Calculated properties

Within ωB97X-D3(BJ), the gas-phase protolysis TaBr3F2 + HF → TaBr2F3 + HBr is found to have an internuclear separation of the reacting Ta–Br bond in the first reactant of 2.42 Å, a Mayer bond order of the first reactant's reacting tantalum–bromine bond of 1.19, a Hirshfeld charge of Ta in the first reactant of 0.65 e, a length of the hydrogen–fluorine bond that reacts in the second reactant of 0.93 Å and a H–F Mayer bond order in the second reactant (reacting bond) of 0.97.